Calculated properties

With r2SCAN meta-GGA, we obtain for a (131)-oriented CaLa4O6 surface (C2/m, no. 12) an E_vac − E_F of 2.92 eV. Calculations on a (31-1)-oriented W4IrB4 surface (C2/m, no. 12) with r2SCAN meta-GGA yield an E_vac − E_F of 4.88 eV. With r2SCAN meta-GGA, we obtain for a (221)-oriented Cu3Au-type MgPt3 surface an E_vac − E_F of 4.65 eV. Calculations on a (01-12)-oriented Zn2Al surface (P-3m1, no. 164) with r2SCAN meta-GGA yield an E_vac − E_F of 4.12 eV. With r2SCAN meta-GGA, we obtain for the (20-1) surface of Ag3Cu4O8 (P-1) an E_vac − E_F of 5.53 eV. With r2SCAN meta-GGA, we obtain for a (310)-oriented La2AcNi6B6C3 surface (Immm, no. 71) (no spin) an E_vac − E_F of 3.40 eV. With r2SCAN+rVV10, we obtain for a (10-11)-oriented Mg8Bi7 surface (P-3m1, no. 164) an E_vac − E_F of 4.13 eV. Calculations on the (110) surface of tau-MnAl (P4/mmm) with r2SCAN meta-GGA yield an E_vac − E_F of 4.55 eV.